Calculated properties

ZrSiC2 in P3m1, #156 by PET-OMat-S (machine-learned potential) -> shear modulus (Hill average) 40.86 GPa, Young's modulus (Hill average) 112.7 GPa, elastic constant C11 271.0 GPa, elastic constant C12 91.70 GPa, elastic constant C13 87.44 GPa, elastic constant C33 323.5 GPa
HfTiGe2Si2 in F222, #22 by PET-OMAD-S (machine-learned potential) -> lowest optical phonon at the zone centre (negative if imaginary) 107.5 cm⁻¹
Janus SnSSe in P3m1, #156 by DFT (LDA) -> hole mass (harmonic mean over directions) 0.611 m_e
Mg2PCl in P-6m2 by DFT (LDA) (remark: doubtful) -> hole mass (harmonic mean over directions) 0.619 m_e
MgLi2Sn in Fm-3m by PW91 -> calculated band gap 0.0 eV
Ge2S3Se in P3m1, #156 by MACE-MPA-0 (machine-learned potential) (remark: doubtful: it includes the strain energy of another functional's geometry) -> formation energy -0.1 eV per atom
lanthanum scandium bismuth oxide LaSc2BiO6 in R32, #155 by SevenNet-0 (machine-learned potential) (remark: without LO-TO splitting) -> highest zone-center phonon frequency 647 cm⁻¹
intermetallic RhCo3 in P-6m2, #187 by DFT (LDA) -> density of states within about 0.4 eV of the Fermi level 1.230 states/eV per atom, largest spin moment on one atom 1.549 μB
alpha-cristobalite SiO2, at 2.5 GPa by DFT (PBEsol) (remark: doubtful) -> change in volume -12.72 %
strontium lanthanum ruthenium oxide Sr2LaRuO6 in R-3, #148, -1.5% biaxial strain in the (11-20) plane by DFT (PBE) -> net magnetic moment 0.3 μB per atom
anti-Ruddlesden–Popper Ca4As2O in I4/mmm, #139, +2% uniaxial strain along [001] by MACE-MPA-0 (machine-learned potential) -> energy relative to the unstrained cell 2.388 meV/atom, uniaxial stress, positive in tension 1.620 GPa
C11b Cr2Al in I4/mmm, +1% uniaxial strain along [110] by DFT (PBE) (remark: without LO-TO splitting) -> highest zone-center phonon frequency 379 cm⁻¹
bcc Ni by DFT (PBE) -> net magnetic moment 0.6 μB per atom [experiment: Ni (bcc, Im-3m): saturation moment per atom 0.52 μB (film, grown on GaAs(100), thickness up to 3.5 nm)]
tantalum molybdenum nitride TaMoN2 in Imm2, #44 by DFT (PBEsol) -> density of states within about 0.2 eV of the Fermi level 0.341 states/eV per atom, mean Fermi velocity 5.081 10⁵ m/s
Cr2PBr2I in Pmm2, #25, spins alternating (110) planes by DFT (LDA) -> net magnetic moment 0.0 μB per atom
ThRu2Si2 in I4/mmm by DFT (PBEsol) -> bulk modulus 180 GPa